{"compound": "germanium-doped tetragonal-phase Hf0.5Zr0.5O2 (P42/nmc), doping level 6.25% of cation sites", "system": "film constrained in plane to the (001) net of the polar phase, biaxially strained by 0%, own lowest-energy orientation, alloy modeled by one Hf15Zr15Ge2O64 SQS", "method": "LDA", "remark": "not checked against measurements; the tetragonal cell is distorted, and is tetragonal only on average", "mean optical permittivity": 5.25}
{"compound": "indium and tantalum co-doped tetragonal-phase Hf0.5Zr0.5O2 (P42/nmc), at 6.25% and 6.25% of cation sites, respectively", "system": "fully relaxed, single Hf14Zr14In2Ta2O64 SQS", "method": "r2SCAN+rVV10", "remark": "not checked against measurements", "mean optical permittivity": 4.94}
{"compound": "polar orthorhombic (Pca21) Hf0.5Zr0.5O2 with La on 6.25% of the cation sites and F on 3.12% of the anion sites", "system": "stress-free, one quasi-random Hf15Zr15La2O62F2 cell", "method": "HSE", "remark": "not checked against measurements", "mean optical permittivity": 4.47}
{"compound": "tetragonal (P42/nmc) Hf0.5Zr0.5O2 with Si on 6.25% of the cation sites", "system": "clamped to the polar phase's (001) plane at -3% biaxial strain, in its own lowest orientation, one quasi-random Hf15Zr15Si2O64 cell", "method": "LDA", "remark": "not checked against measurements; the tetragonal cell is distorted, and is tetragonal only on average", "mean optical permittivity": 5.20}
{"compound": "t-phase HfO2 (P42/nmc) with 12.5% Cr (cation-site basis) and 3.12% compensating O vacancies (O-site basis)", "system": "fully relaxed, single Hf28Cr4O62 SQS", "method": "HSE", "remark": "not checked against measurements; the tetragonal cell is distorted, and is tetragonal only on average", "mean optical permittivity": 4.48}
{"compound": "6.25 cat.% Sr-doped monoclinic (P21/c) ZrO2 with charge-compensating vacancies on 3.12% of the oxygen sites and the dopants filling consecutive cation planes perpendicular to the c axis of the polar phase", "system": "supercell of Zr30Sr2O62, σij = 0 for all components", "method": "GGA-PBEsol", "remark": "not checked against measurements", "mean optical permittivity": 5.16}
{"compound": "tetragonal (P42/nmc) HfO2", "system": "clamped to the polar phase's (011) plane at +3% biaxial strain, in its own lowest orientation", "method": "r2SCAN+rVV10", "remark": "not checked against measurements; the tetragonal cell is distorted, and is tetragonal only on average", "mean optical permittivity": 4.67}
{"compound": "scandium and tungsten co-doped tetragonal-phase HfO2 (P42/nmc), at 6.25% and 3.12% of cation sites, respectively", "system": "fully relaxed, single Hf29Sc2WO64 SQS", "method": "GGA-PBEsol", "remark": "not checked against measurements", "mean optical permittivity": 5.23}
{"compound": "polar orthorhombic (Pca21) ZrO2 with Y on 3.12% of the cation sites and V on 3.12% of the cation sites", "system": "fully relaxed, single Zr30YVO64 SQS", "method": "LDA", "remark": "not checked against measurements", "mean optical permittivity": 5.60}
{"compound": "tetragonal (P42/nmc) ZrO2 with S on 3.12% of the anion sites", "system": "supercell of Zr32O62S2, σij = 0 for all components", "method": "HSE", "remark": "not checked against measurements; the tetragonal cell is distorted, and is tetragonal only on average", "mean optical permittivity": 4.82}
{"compound": "monoclinic HfO2 of space group P21/c doped with La (6.25% of cation sites) and Al (6.25% of cation sites), compensated by vacancies on 3.12% of O sites", "system": "fully relaxed, single Hf28La2Al2O62 SQS", "method": "HSE", "remark": "not checked against measurements", "mean optical permittivity": 4.16}
{"compound": "t-phase ZrO2 (space group P42/nmc)", "system": "polar-phase (011) in-plane lattice, ε∥ = +3%, this phase in its lowest-energy epitaxial orientation", "method": "GGA-PBEsol", "remark": "not checked against measurements; the tetragonal cell is distorted, and is tetragonal only on average", "mean optical permittivity": 5.44}
{"compound": "polar orthorhombic (Pca21) HfO2 with Lu on 6.25% of the cation sites and Ta on 6.25% of the cation sites", "system": "fully relaxed, single Hf28Lu2Ta2O64 SQS", "method": "r²SCAN", "remark": "not checked against measurements", "mean optical permittivity": 4.74}
{"compound": "polar orthorhombic (Pca21) ZrO2 with Zn on 6.25% of the cation sites and compensating vacancies on 3.12% of the O sites", "system": "stress-free, one quasi-random Zr30Zn2O62 cell", "method": "HSE", "remark": "not checked against measurements", "mean optical permittivity": 4.58}
{"compound": "tetragonal (P42/nmc) HfO2 with Mg on 3.12% of the cation sites and compensating vacancies on 1.56% of the O sites", "system": "clamped to the polar phase's (111) plane at -3% biaxial strain, in its own lowest orientation, one quasi-random Hf31MgO63 cell", "method": "LDA", "remark": "not checked against measurements; the tetragonal cell is distorted, and is tetragonal only on average", "mean optical permittivity": 4.93}
{"compound": "polar orthorhombic (Pca21) HfO2 with Al on 3.12% of the cation sites and Nb on 3.12% of the cation sites", "system": "fully relaxed, single Hf30AlNbO64 SQS", "method": "LDA", "remark": "not checked against measurements", "mean optical permittivity": 5.19}
{"compound": "polar orthorhombic (Pca21) HfO2 with Er on 12.5% of the cation sites and compensating vacancies on 3.12% of the O sites", "system": "fully relaxed, single Hf28Er4O62 SQS", "method": "GGA-PBEsol", "remark": "not checked against measurements", "mean optical permittivity": 4.99}
{"compound": "polar orthorhombic (Pca21) Hf0.5Zr0.5O2 with Sc on 3.12% of the cation sites and P on 3.12% of the cation sites", "system": "fully relaxed, single Hf15Zr15ScPO64 SQS", "method": "GGA-PBEsol", "remark": "not checked against measurements", "mean optical permittivity": 5.24}
{"compound": "Pca2_1 Hf0.5Zr0.5O2:(Y,Ga) with 6.25% Y and 6.25% Ga on the cation sublattice and 3.12% charge-compensating V_O on the O sublattice", "system": "fully relaxed, single Hf14Zr14Y2Ga2O62 SQS", "method": "GGA-PBEsol", "remark": "not checked against measurements", "mean optical permittivity": 5.16}
{"compound": "Pca2_1 Hf0.5Zr0.5O2:(Al,Ge) with 6.25% Al and 3.12% Ge on the cation sublattice and 1.56% charge-compensating V_O on the O sublattice", "system": "fully relaxed, single Zr15Hf14Al2GeO63 SQS", "method": "GGA-PBEsol", "remark": "not checked against measurements", "mean optical permittivity": 5.19}
{"compound": "Si-doped m-HfO2 (P21/c), 3.12 cat% Si", "system": "fully relaxed, single Hf31SiO64 SQS", "method": "HSE", "remark": "not checked against measurements", "mean optical permittivity": 4.23}
{"compound": "tetragonal (P42/nmc) HfO2 with Y on 6.25% of the cation sites, compensating vacancies on 1.56% of the O sites and uncompensated vacancies on 1.56% of the O sites", "system": "stress-free, one quasi-random Hf30Y2O62 cell", "method": "GGA-PBEsol", "remark": "not checked against measurements; the tetragonal cell is distorted, and is tetragonal only on average; the atoms moved further after the cell was relaxed, which leaves some stress", "mean optical permittivity": 5.27}
{"compound": "monoclinic Hf0.5Zr0.5O2 (P21/c) alloyed with Ca and Nb at 6.25% and 12.5% of the metal sites, respectively", "system": "fully relaxed, single Hf13Zr13Nb4Ca2O64 SQS", "method": "GGA-PBEsol", "remark": "not checked against measurements", "mean optical permittivity": 5.28}
{"compound": "t-phase ZrO2 (P42/nmc) with 6.25% Y (cation-site basis) and 1.56% compensating O vacancies (O-site basis)", "system": "film constrained in plane to the (001) net of the polar phase, biaxially strained by -3%, own lowest-energy orientation, alloy modeled by one Zr30Y2O63 SQS", "method": "GGA-PBEsol", "remark": "not checked against measurements", "mean optical permittivity": 5.50}